DFT results

r2SCAN+rVV10 predicts that NiRb2S2 in #71 has a net moment of 0.00 μB/atom.
optB86b-vdW gives BeN2H4 in #122 a density of 1.38 g/cm³ and an energy above competing phases of 16 meV/atom.
r2SCAN+rVV10 predicts that SrSiF6 in R-3m has an energy of formation of -3.86 eV/atom.
r2SCAN, for the best-conducting or the mean polarisation gives Rh4Ru2Sc2C in #139 an energy of the lowest plasmon for the best-conducting or the mean polarisation of 10.05 eV.